* IrMgZn (space group Amm2, orthorhombic): PBEsol lowest q = 0 optical phonon frequency ν_opt (minus sign if imaginary) 74.61 1/cm, electron-phonon coupling constant λ 0.188, electronic mean free path at T = 300 K 17.69 nm
* monoclinic barium bismuthate (space group C2/m, monoclinic), -1% (001) biaxial strain: r2SCAN lowest q = 0 optical phonon frequency ν_opt (minus sign if imaginary) 61.91 1/cm
* SiTeY2 (space group P4/mmm, tetragonal): HSEsol lowest q = 0 optical phonon frequency ν_opt (minus sign if imaginary) 69.64 1/cm
* Pt4Ti3 (space group I4/mmm, tetragonal): MEAM (force field) lowest q = 0 optical phonon frequency ν_opt (minus sign if imaginary) 83.20 1/cm
* L12 Fe3Pt (space group Pm-3m, cubic): AM05 lowest q = 0 optical phonon frequency ν_opt (minus sign if imaginary) 144.9 1/cm
* AsNaTe2 (space group R-3m, rhombohedral): PBEsol lowest q = 0 optical phonon frequency ν_opt (minus sign if imaginary) 97.59 1/cm
* WP2 (space group Cmc21), +2% biaxial strain in the (100) plane: PBEsol lowest q = 0 optical phonon frequency ν_opt (minus sign if imaginary) 156.2 1/cm
* KNbO3 (space group R-3): r2SCAN+D3(BJ) lowest q = 0 optical phonon frequency ν_opt (minus sign if imaginary) 117.4 1/cm, mean electronic dielectric constant ε∞ 3.613, zero-frequency electronic refractive index (directional average) 1.901, refractive index difference ne − no -0.321 [experiment: KNbO3 (Amm2): electronic permittivity = 4.69, refractive index = 2.3; KNbO3 (orthorhombic, Amm2): size of the birefringence = 0.1323 (single crystal, at 1064 nm)]
* ZnTe (zinc telluride) (space group P6422, hexagonal), uniaxial strain ∥ [0001]: +2.25%, transverse dimensions constant: WC lowest q = 0 optical phonon frequency ν_opt (minus sign if imaginary) 45.13 1/cm
* Sr2OIBr (space group Ima2), +1.5% biaxial strain in the (100) plane, other dimensions held: r2SCAN lowest q = 0 optical phonon frequency ν_opt (minus sign if imaginary) 32.03 1/cm, mean electronic dielectric constant ε∞ 3.324, zero-frequency electronic refractive index (directional average) 1.823
* VZn3 (space group P63/mmc, hexagonal): PBEsol lowest q = 0 optical phonon frequency ν_opt (minus sign if imaginary) 109.6 1/cm
* FeH2Ti2 (space group I4/mmm, tetragonal): HISS lowest q = 0 optical phonon frequency ν_opt (minus sign if imaginary) 201.8 1/cm